Computed values

| compound | system | functional | remark | result |
|---|---|---|---|---|
| bare Cu(111) | tricarbonyl(trimethylenemethane)ruthenium adsorbed on a full inhibitor layer of butanethiol (bound by BuSH → C4H9S* + ½ H2; 6.1 per nm²), less one molecule per cell,, 1.48 nm² cell | transition-state theory on r2SCAN+rVV10 | not checked against measurements; with estimated vibrations | log10(k_des/s⁻¹) for molecular desorption at 150 °C 12.2 |
| amorphous SiO₂ with 4.1×10¹⁴ OH/cm² | tricarbonyl(trimethylenemethane)ruthenium adsorbed on a full inhibitor layer of (tert-butyl)(dimethylamino)dimethylsilane (bound by SiMe2(tBu)(NMe2) + H* → SiC6H15* + C2H7N; 2.1 per nm²), less one molecule per cell,, 1.45 nm² supercell | transition-state theory on rev-vdW-DF2//r2SCAN+rVV10 | not checked against measurements; one patch of a glass that a learned potential made; the slab has a lower form; with estimated vibrations | log10(k_des/s⁻¹) for molecular desorption at 150 °C 12.2 |
| OH-terminated amorphous HfO₂ (6.7 groups/nm²) after MoF₆ chemisorption to give MoF₅* and F* (optimized product with one O lost from the surface to Mo) | H2 adsorbed, 1.19 nm² supercell | transition-state theory on rev-vdW-DF2//r2SCAN+rVV10 | not checked against measurements; one patch of a glass that a learned potential made; the precursor's own reaction is doubtful | log10(k_des/s⁻¹) for molecular desorption at 450 °C 13.1 |
| bare (0001) face of ruthenium | tetraisopropoxohafnium adsorbed on a full inhibitor layer of (dimethylamino)trimethylsilane (bound by SiMe3(NMe2) → SiC5H14N* + ½ H2; 1.9 per nm²), 1.57 nm² supercell | transition-state theory on optB88-vdW//r2SCAN+rVV10 | not checked against measurements; with estimated vibrations | log10(k_des/s⁻¹) for molecular desorption at 150 °C 12.0 |
| amorphous Al2O3 with 7.2 OH per nm² | full inhibitor layer of N,N-dimethylaniline (bound by PhNMe2 → PhNMe2*), 1.11 nm² cell, 0.9 molecules per nm² | transition-state theory on r2SCAN+rVV10 | this method missed its lab check on layers' densities and losses; another form might fill its gaps; one patch of a glass that a learned potential made; the slab has a lower form; this layer may not form | log10(k_des/s⁻¹) for molecular desorption at 150 °C 4.3; log10(k_des/s⁻¹) for molecular desorption at 250 °C 7.2; log10(k_des/s⁻¹) for molecular desorption at 350 °C 9.1; log10(k_des/s⁻¹) for molecular desorption at 450 °C 10.5 |
| Cu2O(100) with 5.6 bridging OH per nm² (a model of copper's native oxide), carrying the product of Ru(EtCp)2 → C14H17Ru* + H* (by C-H scission, and then H2O leaves to the gas, taking the surface's OH with it) | H2 adsorbed, 1.43 nm² supercell | transition-state theory on rev-vdW-DF2//r2SCAN+rVV10 | not checked against measurements; the precursor's own reaction is doubtful; the reference surface relaxed to a lower form | log10(k_des/s⁻¹) for molecular desorption at 350 °C 13.1; log10(k_des/s⁻¹) for molecular desorption at 450 °C 13.0 |
| hydroxylated monoclinic ZrO₂(1̄11) with 4.5 bridging OH nm⁻² | tetrakis(dimethylamido)hafnium adsorbed on a full inhibitor layer of (dimethylamino)trimethylsilane (bound by SiMe3(NMe2) + H* → SiC3H9* + C2H7N; 3.0 per nm²), less one molecule per cell,, 1.33 nm² supercell | transition-state theory on optB88-vdW//r2SCAN+rVV10 | not checked against measurements; with estimated vibrations | log10(k_des/s⁻¹) for molecular desorption at 150 °C 12.4 |
| amorphous Ta2O5 with 4.7 OH per nm² | inhibitor layer of pyridine (bound by pyridine → pyridine*), 1.27 nm² cell, 0.8 molecules per nm² | transition-state theory on rev-vdW-DF2//r2SCAN+rVV10 | r2SCAN+rVV10 missed its lab check on layers' densities and losses; one patch of a glass that a learned potential made; the slab has a lower form | log10(k_des/s⁻¹) for molecular desorption at 150 °C 2.0; log10(k_des/s⁻¹) for molecular desorption at 250 °C 4.9; log10(k_des/s⁻¹) for molecular desorption at 350 °C 6.8; log10(k_des/s⁻¹) for molecular desorption at 450 °C 8.2 |
| non-crystalline Si₃N₄ with 4.3 surface NH₂ and 4.3 surface NH per square nanometer | MoCl5 adsorbed on a full inhibitor layer of benzenethiol (bound by PhSH + NH2* → C6H5S* + NH3; 3.4 per nm²), 1.16 nm² supercell | transition-state theory on rev-vdW-DF2//r2SCAN+rVV10 | not checked against measurements; one patch of a glass that a learned potential made; the slab has a lower form; with estimated vibrations | log10(k_des/s⁻¹) for molecular desorption at 250 °C 12.7 |
| Si(100)-(2×1), with one H on each dimer atom | Si2Cl6 adsorbed, 1.18 nm² cell | transition-state theory on optB88-vdW//r2SCAN+rVV10 | not checked against measurements | log10(k_des/s⁻¹) for molecular desorption at 150 °C 10.7; log10(k_des/s⁻¹) for molecular desorption at 250 °C 12.0; log10(k_des/s⁻¹) for molecular desorption at 350 °C 12.8 |
| bare (110) face of tungsten | trichloro(cyclopentadienyl)hafnium adsorbed on a full inhibitor layer of acetic acid (bound by AcOH → C2H3O2* + ½ H2; 7.4 per nm²), 1.48 nm² supercell | transition-state theory on optB88-vdW//r2SCAN+rVV10 | not checked against measurements; with estimated vibrations | log10(k_des/s⁻¹) for molecular desorption at 150 °C 10.8; log10(k_des/s⁻¹) for molecular desorption at 250 °C 12.2; log10(k_des/s⁻¹) for molecular desorption at 350 °C 13.1 |
| bare (110) face of molybdenum | tetrakis(dimethylamido)hafnium adsorbed on a full inhibitor layer of ethanol (bound by EtOH → C2H5O* + ½ H2; 5.9 per nm²), 1.54 nm² supercell | transition-state theory on optB88-vdW//r2SCAN+rVV10 | not checked against measurements; with estimated vibrations | log10(k_des/s⁻¹) for molecular desorption at 150 °C 10.1; log10(k_des/s⁻¹) for molecular desorption at 250 °C 11.8; log10(k_des/s⁻¹) for molecular desorption at 350 °C 13.0 |